Relaxed structures from a DFT study of Au on Ga's site at the Ga core of the 30° Shockley partial in GaAs (F-43m)

They can include metastable forms and reference structures, such as a clean host or a free molecule. Learned potentials proposed many of the starting structures, and made any amorphous part.

The defect in the perfect supercell (As288AuGa287, charge -2), relaxed in r2SCAN:
576
Lattice="20.8284 -19.6372 0 20.8284 19.6372 0 0 0 16.0337" pbc="T T T"
As 20.823 -17.186 0.001
Ga 23.135 -16.367 0.002
As 16.197 -13.905 0.002
As 23.136 -13.912 0.002
Ga 18.511 -13.089 0.001
Ga 25.451 -13.092 0.001
As 11.57 -10.632 0.001
As 18.511 -10.635 0.002
As 25.449 -10.64 0.003
Ga 13.883 -9.815 0.001
Ga 20.826 -9.819 0.001
As 13.884 -7.36 0.001
As 20.823 -7.365 0.002
As 27.742 -7.366 0.016
Ga 9.255 -6.541 0
Ga 16.198 -6.543 0.001
Ga 23.14 -6.549 0.002
As 9.256 -4.086 0.001
As 16.2 -4.089 0.001
As 23.147 -4.094 0.001
Ga 4.621 -3.272 0.001
Ga 11.57 -3.267 0.001
Ga 18.517 -3.273 0.001
Ga 25.468 -3.281 -0.001
As 4.625 -0.817 0.001
As 11.571 -0.813 0.001
As 18.517 -0.82 0
As 25.464 -0.823 0.001
As 32.39 -0.791 0.016
As 39.336 -0.824 -0.001
Ga 6.939 0.004 0.001
Ga 13.886 0.008 0
Ga 20.833 -0.002 0
Ga 27.783 -0.007 -0.001
Ga 41.645 -0.006 0.002
As 6.942 2.457 0.001
As 13.886 2.46 0
As 20.831 2.453 0
As 27.774 2.452 0.001
As 34.712 2.463 0.003
Ga 9.257 3.283 0.001
Ga 16.202 3.279 -0.001
Ga 23.147 3.271 0
Ga 30.087 3.278 0.001
Ga 37.025 3.276 0.001
As 9.259 5.733 -0.001
As 16.199 5.728 -0.001
As 23.144 5.726 0
As 30.084 5.734 0.001
Ga 25.457 6.546 0.001
Ga 32.398 6.549 0.001
Ga 11.574 6.576 -0.001
Ga 18.511 6.552 0.001
As 18.51 9.003 -0.001
As 25.457 9.001 0
Ga 20.82 9.82 0.001
Ga 27.769 9.822 0
Ga 13.906 9.854 0.031
As 13.903 12.259 0.022
As 20.826 12.274 -0.001
As 27.771 12.277 0
Ga 16.171 13.058 0.031
Ga 23.136 13.089 -0.001
As 23.138 15.545 0
Ga 18.484 16.35 -0.001
Ga 19.664 -16.368 2.005
As 19.666 -13.912 2.006
As 26.615 -13.907 2.005
Ga 15.04 -13.088 2.006
Ga 21.98 -13.093 2.006
As 15.04 -10.633 2.006
As 21.979 -10.639 2.007
As 28.933 -10.63 2
Ga 10.412 -9.814 2.005
Ga 17.354 -9.817 2.006
Ga 24.295 -9.82 2.006
As 10.414 -7.359 2.004
As 17.353 -7.362 2.006
As 24.281 -7.366 2.013
As 31.255 -7.355 1.986
Ga 26.597 -6.553 2.01
Ga 33.601 -6.578 1.986
Ga 12.726 -6.541 2.004
Ga 19.669 -6.547 2.006
As 5.783 -4.088 2.004
As 12.728 -4.087 2.005
As 19.673 -4.093 2.005
As 26.62 -4.095 2.006
As 33.551 -4.107 1.985
Ga 8.096 -3.268 2.005
Ga 15.043 -3.269 2.005
Ga 21.991 -3.276 2.005
Ga 28.948 -3.287 1.987
Ga 35.86 -3.291 1.99
As 1.154 -0.819 2.005
As 8.099 -0.815 2.005
As 15.043 -0.815 2.004
As 21.99 -0.821 2.004
As 28.933 -0.824 2.006
As 35.865 -0.826 2
Ga 3.466 0.001 2.005
Ga 10.413 0.007 2.005
Ga 17.36 0.001 2.003
Ga 24.307 -0.005 2.003
Ga 31.242 0.018 2.009
Ga 38.175 -0.009 2.001
As 3.47 2.456 2.005
As 10.415 2.458 2.005
As 17.36 2.452 2.003
As 24.304 2.451 2.004
As 31.237 2.472 2.013
As 38.18 2.451 2.005
Ga 5.784 3.278 2.005
Ga 12.729 3.283 2.005
Ga 19.674 3.273 2.004
Ga 26.619 3.27 2.005
Ga 33.555 3.277 2.006
As 12.731 5.732 2.002
As 19.673 5.726 2.003
As 26.615 5.727 2.004
As 33.554 5.733 2.007
Ga 15.055 6.536 2.018
Ga 21.986 6.546 2.004
Ga 28.927 6.55 2.005
Ga 8.103 6.556 2.001
As 15.056 8.972 2.018
As 21.987 9 2.003
As 28.927 9.005 2.004
Ga 10.427 9.833 1.99
Ga 17.358 9.818 2.013
Ga 24.298 9.819 2.004
As 17.386 12.269 2.018
As 24.302 12.274 2.003
Ga 19.683 13.084 2.018
Ga 26.612 13.095 2.003
As 19.667 15.542 2.002
Ga 21.975 16.361 2.005
As 20.824 -17.185 4.009
Ga 23.138 -16.364 4.009
As 16.195 -13.911 4.01
As 23.141 -13.909 4.009
Ga 18.509 -13.093 4.01
Ga 25.457 -13.088 4.009
As 11.568 -10.632 4.01
As 18.509 -10.637 4.01
As 25.458 -10.635 4.009
Ga 13.882 -9.815 4.01
Ga 20.824 -9.82 4.011
Ga 27.778 -9.815 4.005
As 13.881 -7.36 4.009
As 20.819 -7.365 4.013
As 27.775 -7.362 4.007
Ga 30.104 -6.556 3.992
Ga 9.257 -6.54 4.008
Ga 16.195 -6.543 4.009
Ga 23.134 -6.549 4.015
As 9.256 -4.086 4.009
As 16.199 -4.089 4.009
As 23.145 -4.093 4.011
As 30.091 -4.097 4.005
As 37.023 -4.099 4.004
Ga 4.624 -3.27 4.009
Ga 11.57 -3.267 4.009
Ga 18.516 -3.275 4.008
Ga 25.466 -3.278 4.008
Ga 32.414 -3.288 3.992
As 4.627 -0.815 4.01
As 11.571 -0.814 4.009
As 18.517 -0.822 4.007
As 25.46 -0.821 4.01
As 32.397 -0.823 4.006
As 39.337 -0.824 4.008
Ga 6.941 0.006 4.009
Ga 13.887 0.005 4.009
Ga 20.833 -0.003 4.008
Ga 27.778 -0.007 4.008
Ga 34.711 -0.01 4.005
As 6.943 2.459 4.009
As 13.887 2.456 4.009
As 20.832 2.451 4.007
As 27.772 2.452 4.011
As 34.71 2.451 4.009
Ga 9.258 3.283 4.009
Ga 16.207 3.264 4.014
Ga 23.147 3.27 4.008
Ga 30.083 3.282 4.015
Ga 37.023 3.268 4.009
As 9.26 5.734 4.008
As 16.211 5.709 4.017
As 23.146 5.725 4.007
As 30.081 5.737 4.013
Ga 18.52 6.542 4.012
Ga 25.458 6.545 4.008
Ga 32.397 6.55 4.011
Ga 11.578 6.557 4.007
As 11.577 9.007 4.004
As 18.524 8.993 4.012
As 25.459 9.001 4.007
Ga 13.9 9.819 4.008
Ga 20.833 9.815 4.012
Ga 27.77 9.824 4.008
As 13.89 12.27 4.023
As 20.848 12.27 4.016
As 27.773 12.278 4.007
Ga 16.204 13.078 4.008
Ga 23.152 13.09 4.014
As 23.142 15.546 4.009
Ga 18.505 16.354 4.007
Ga 20.82 19.633 4.009
Ga 19.665 -16.368 6.013
As 19.668 -13.911 6.014
As 26.615 -13.906 6.014
Ga 15.038 -13.092 6.013
Ga 21.983 -13.092 6.014
As 15.038 -10.636 6.013
As 21.984 -10.637 6.014
As 28.933 -10.631 6.013
Ga 10.411 -9.813 6.013
Ga 17.352 -9.819 6.013
Ga 24.301 -9.818 6.014
As 10.412 -7.358 6.013
As 17.348 -7.364 6.014
As 24.3 -7.364 6.014
As 31.246 -7.36 6.014
Ga 26.624 -6.551 6.014
Ga 33.572 -6.557 6.014
Ga 12.726 -6.541 6.013
Ga 19.662 -6.547 6.014
As 5.786 -4.087 6.013
As 12.727 -4.087 6.013
As 19.671 -4.092 6.014
As 26.62 -4.094 6.014
As 33.553 -4.097 6.014
Ga 8.098 -3.267 6.013
Ga 15.042 -3.27 6.013
Ga 21.989 -3.275 6.014
Ga 28.943 -3.284 6.014
Ga 35.869 -3.288 6.013
As 1.154 -0.82 6.013
As 8.1 -0.813 6.013
As 15.044 -0.817 6.013
As 21.987 -0.82 6.014
As 28.932 -0.824 6.014
As 35.866 -0.826 6.013
Ga 3.466 0.001 6.013
Ga 10.414 0.008 6.013
Ga 17.363 -0.008 6.013
Ga 24.304 -0.003 6.014
Ga 31.249 -0.009 6.013
Ga 38.178 -0.009 6.013
As 17.366 2.44 6.014
As 3.47 2.456 6.014
As 10.416 2.46 6.014
As 24.301 2.453 6.014
As 31.24 2.453 6.014
As 38.181 2.45 6.013
Ga 5.784 3.278 6.014
Ga 12.732 3.28 6.014
Ga 19.677 3.268 6.013
Ga 26.616 3.271 6.014
Ga 33.554 3.269 6.013
As 12.732 5.731 6.013
As 19.68 5.72 6.013
As 26.614 5.728 6.014
As 33.553 5.728 6.013
Ga 15.051 6.543 6.014
Ga 21.991 6.542 6.013
Ga 8.105 6.554 6.014
Ga 28.924 6.556 6.013
As 15.05 8.992 6.013
As 21.995 8.996 6.013
As 28.925 9.01 6.013
Ga 10.427 9.824 6.014
Ga 17.362 9.815 6.013
Ga 24.304 9.818 6.013
As 17.367 12.269 6.013
As 24.315 12.273 6.013
Ga 19.676 13.085 6.013
Ga 26.621 13.095 6.013
As 19.669 15.542 6.013
Ga 21.98 16.361 6.013
As 20.824 -17.185 8.018
Ga 23.138 -16.364 8.018
As 16.195 -13.911 8.017
As 23.141 -13.909 8.018
Ga 18.509 -13.093 8.017
Ga 25.457 -13.088 8.018
As 11.568 -10.632 8.017
As 18.509 -10.637 8.017
As 25.458 -10.635 8.018
Ga 13.882 -9.815 8.017
Ga 20.824 -9.82 8.016
Ga 27.778 -9.815 8.022
As 13.881 -7.36 8.018
As 20.819 -7.365 8.014
As 27.775 -7.362 8.021
Ga 30.104 -6.556 8.036
Ga 9.257 -6.54 8.019
Ga 16.195 -6.543 8.018
Ga 23.134 -6.549 8.013
As 9.256 -4.086 8.018
As 16.199 -4.089 8.018
As 23.145 -4.093 8.017
As 30.092 -4.097 8.023
As 37.023 -4.099 8.023
Ga 4.624 -3.27 8.018
Ga 11.57 -3.267 8.018
Ga 18.516 -3.275 8.019
Ga 25.466 -3.278 8.02
Ga 32.414 -3.288 8.036
As 4.627 -0.815 8.018
As 11.571 -0.814 8.018
As 18.517 -0.822 8.02
As 25.46 -0.821 8.017
As 32.397 -0.823 8.021
As 39.337 -0.824 8.019
Ga 6.941 0.006 8.018
Ga 13.886 0.005 8.018
Ga 20.833 -0.003 8.019
Ga 27.778 -0.007 8.02
Ga 34.712 -0.01 8.022
As 6.943 2.459 8.018
As 13.887 2.456 8.018
As 20.832 2.451 8.02
As 27.772 2.452 8.017
As 34.71 2.451 8.018
Ga 9.258 3.282 8.018
Ga 16.207 3.264 8.014
Ga 23.147 3.27 8.019
Ga 30.083 3.282 8.012
Ga 37.023 3.268 8.018
As 9.26 5.734 8.019
As 16.211 5.71 8.011
As 23.146 5.725 8.02
As 30.081 5.737 8.014
Ga 18.52 6.542 8.015
Ga 25.458 6.545 8.019
Ga 32.397 6.55 8.017
Ga 11.578 6.557 8.02
As 11.577 9.007 8.023
As 18.524 8.993 8.015
As 25.459 9.001 8.02
Ga 13.9 9.818 8.018
Ga 20.833 9.815 8.015
Ga 27.77 9.824 8.019
As 13.89 12.269 8.004
As 20.848 12.27 8.01
As 27.773 12.278 8.02
Ga 16.204 13.078 8.018
Ga 23.152 13.091 8.013
As 23.142 15.546 8.018
Ga 18.505 16.354 8.02
Ga 20.82 19.633 8.018
Ga 19.664 -16.368 10.022
As 19.666 -13.912 10.021
As 26.615 -13.907 10.023
Ga 15.04 -13.088 10.021
Ga 21.98 -13.093 10.021
As 15.04 -10.633 10.021
As 21.979 -10.639 10.02
As 28.933 -10.63 10.027
Ga 10.412 -9.814 10.022
Ga 17.354 -9.817 10.021
Ga 24.295 -9.82 10.021
As 10.414 -7.359 10.023
As 17.353 -7.362 10.021
As 24.282 -7.366 10.014
As 31.255 -7.355 10.042
Ga 26.597 -6.553 10.018
Ga 33.602 -6.579 10.041
Ga 12.726 -6.541 10.023
Ga 19.669 -6.547 10.021
As 5.783 -4.088 10.023
As 12.728 -4.087 10.022
As 19.673 -4.093 10.023
As 26.62 -4.095 10.021
As 33.551 -4.107 10.042
Ga 8.096 -3.268 10.022
Ga 15.043 -3.269 10.022
Ga 21.991 -3.276 10.022
Ga 28.948 -3.287 10.04
Ga 35.86 -3.291 10.037
As 1.154 -0.819 10.022
As 8.099 -0.815 10.022
As 15.043 -0.815 10.023
As 21.99 -0.821 10.023
As 28.933 -0.824 10.021
As 35.865 -0.826 10.027
Ga 3.466 0.001 10.022
Ga 10.413 0.007 10.022
Ga 17.36 0.001 10.024
Ga 24.307 -0.005 10.024
Ga 31.242 0.018 10.018
Ga 38.175 -0.009 10.025
As 3.47 2.456 10.022
As 10.415 2.458 10.022
As 17.36 2.452 10.024
As 24.304 2.451 10.023
As 31.237 2.472 10.014
As 38.18 2.451 10.022
Ga 5.784 3.278 10.023
Ga 12.729 3.283 10.023
Ga 19.674 3.273 10.023
Ga 26.619 3.27 10.023
Ga 33.555 3.277 10.021
As 12.731 5.732 10.025
As 19.673 5.726 10.024
As 26.615 5.727 10.023
As 33.554 5.733 10.02
Ga 15.055 6.536 10.009
Ga 21.986 6.546 10.023
Ga 28.927 6.55 10.022
Ga 8.103 6.556 10.026
As 15.056 8.972 10.009
As 21.987 8.999 10.024
As 28.927 9.005 10.023
Ga 10.427 9.833 10.037
Ga 17.358 9.818 10.014
Ga 24.298 9.819 10.023
As 17.387 12.269 10.008
As 24.301 12.274 10.024
Ga 19.684 13.084 10.009
Ga 26.612 13.095 10.024
As 19.667 15.542 10.025
Ga 21.976 16.361 10.022
As 20.823 -17.186 12.026
Ga 23.135 -16.367 12.025
As 16.197 -13.905 12.025
As 23.137 -13.912 12.025
Ga 18.511 -13.089 12.026
Ga 25.451 -13.092 12.026
As 11.57 -10.632 12.026
As 18.511 -10.635 12.025
As 25.449 -10.64 12.024
Ga 13.883 -9.815 12.026
Ga 20.826 -9.819 12.026
Ga 27.765 -9.817 12.031
As 13.884 -7.36 12.026
As 20.823 -7.365 12.026
As 27.742 -7.366 12.011
Ga 9.255 -6.541 12.027
Ga 16.198 -6.543 12.026
Ga 23.14 -6.549 12.026
As 9.256 -4.086 12.026
As 16.2 -4.089 12.026
As 23.147 -4.093 12.026
As 30.106 -4.107 12.032
As 37.011 -4.108 12.04
Ga 4.621 -3.272 12.026
Ga 11.57 -3.267 12.026
Ga 18.517 -3.273 12.027
Ga 25.468 -3.281 12.028
As 4.625 -0.817 12.026
As 11.571 -0.813 12.027
As 18.517 -0.82 12.027
As 25.464 -0.823 12.027
As 32.39 -0.791 12.011
As 39.336 -0.824 12.028
Ga 6.939 0.004 12.026
Ga 13.886 0.008 12.027
Ga 20.833 -0.002 12.027
Ga 27.783 -0.007 12.028
Ga 34.709 0.004 12.031
Ga 41.645 -0.006 12.025
As 6.942 2.457 12.027
As 13.886 2.46 12.027
As 20.831 2.453 12.027
As 27.774 2.452 12.026
As 34.712 2.463 12.024
Ga 9.257 3.283 12.026
Ga 16.202 3.279 12.028
Ga 23.146 3.271 12.027
Ga 30.087 3.278 12.026
Ga 37.025 3.276 12.026
As 9.26 5.733 12.029
As 16.199 5.728 12.029
As 23.144 5.726 12.027
As 30.084 5.734 12.026
Ga 25.457 6.546 12.027
Ga 32.398 6.549 12.026
Ga 11.574 6.577 12.028
Ga 18.511 6.552 12.026
As 11.581 9.02 12.04
As 18.51 9.003 12.028
As 25.457 9.001 12.027
Ga 20.82 9.82 12.026
Ga 27.769 9.822 12.027
Ga 13.907 9.855 11.995
As 13.903 12.26 12.008
As 20.826 12.274 12.028
As 27.771 12.277 12.027
Ga 16.171 13.058 11.995
Ga 23.136 13.089 12.028
As 23.138 15.545 12.027
Ga 18.485 16.35 12.028
Ga 30.074 -6.577 12.065
Ga 32.424 -3.252 12.065
Ga 19.672 -16.357 14.03
As 19.671 -13.903 14.03
As 26.599 -13.923 14.031
Ga 15.04 -13.089 14.03
Ga 21.984 -13.088 14.03
As 28.908 -10.661 14.03
As 15.04 -10.633 14.03
As 21.982 -10.635 14.03
Ga 10.412 -9.814 14.03
Ga 17.355 -9.817 14.03
Ga 24.298 -9.819 14.03
Ga 31.208 -9.782 14.031
As 10.413 -7.359 14.03
As 17.354 -7.362 14.03
As 24.292 -7.365 14.031
As 31.206 -7.377 14.031
Ga 26.613 -6.556 14.03
Ga 12.727 -6.541 14.03
Ga 19.669 -6.547 14.031
Au 33.549 -6.541 14.031
As 5.783 -4.088 14.03
As 12.728 -4.087 14.03
As 19.673 -4.092 14.03
As 26.623 -4.097 14.031
As 33.555 -4.054 14.031
Ga 8.096 -3.268 14.03
Ga 15.043 -3.268 14.03
Ga 21.991 -3.276 14.03
Ga 28.951 -3.289 14.03
Ga 35.823 -3.254 14.03
As 1.149 -0.824 14.03
As 8.099 -0.814 14.03
As 15.043 -0.815 14.03
As 21.99 -0.821 14.03
As 28.937 -0.825 14.031
As 35.886 -0.792 14.03
Ga 3.46 -0.005 14.03
Ga 10.413 0.009 14.03
Ga 17.36 0.001 14.03
Ga 24.308 -0.005 14.03
Ga 31.252 0.005 14.03
Ga 38.185 0.017 14.03
As 3.462 2.447 14.03
As 10.415 2.461 14.031
As 17.36 2.453 14.03
As 24.304 2.452 14.03
As 31.24 2.464 14.03
As 38.191 2.471 14.03
Ga 5.774 3.266 14.031
Ga 12.729 3.289 14.03
Ga 19.673 3.275 14.03
Ga 26.619 3.27 14.03
Ga 33.556 3.276 14.03
As 12.729 5.738 14.031
As 19.671 5.728 14.03
As 26.615 5.727 14.03
As 33.555 5.733 14.03
Ga 8.082 6.538 14.031
Ga 21.984 6.547 14.03
Ga 15.042 6.574 14.031
Ga 28.927 6.55 14.03
As 15.028 9.017 14.03
As 21.984 9.001 14.03
As 28.927 9.005 14.03
Ga 17.339 9.831 14.03
Ga 24.296 9.819 14.03
As 17.335 12.28 14.03
As 24.3 12.274 14.03
Ga 19.643 13.082 14.03
Ga 26.611 13.095 14.03
As 19.659 15.54 14.03
Ga 21.968 16.357 14.03
Ga 27.765 -9.817 16.029
Ga 30.073 -6.577 15.997
As 30.106 -4.107 16.029
As 37.011 -4.108 16.02
Ga 32.424 -3.252 15.996
Ga 34.709 0.004 16.029
As 11.581 9.02 16.021
